{"compound": "one Rh interstitial in carbon-doped oxide (SiCOH) with one in four bridges being CH2", "system": "E_F = E_CBM − E_g/2", "method": "r2SCAN", "remark": "not checked against measurements; the glass is a bond-switching model", "stable charge state q [e]": 0.00}
{"compound": "cubic C", "space_group": "Fd-3m", "system": "substitutional W on the C site at the 30° Shockley partial dislocation, Burgers vector 1/6⟨112⟩, line along ⟨110⟩, glide plane (111), core structure: glide set, with its core atoms paired along the line, one defect per 10.1 Å of line", "method": "HSE06 on r2SCAN geometries", "remark": "not checked against measurements", "ground-state charge of the core-segregated defect with E_F at the middle of the band gap [e]": -2, "stable q (bulk site, E_F − E_V = E_g/2) [e]": 0.00, "ε(+2/+1) − E_VBM,bulk at the core [eV]": 0.67, "ε(+1/0) − E_VBM,bulk at the core [eV]": 1.81, "ε(0/-2) − E_VBM,bulk at the core [eV]": 2.06, "ε(+2/+1) − E_VBM in the bulk [eV]": 0.41}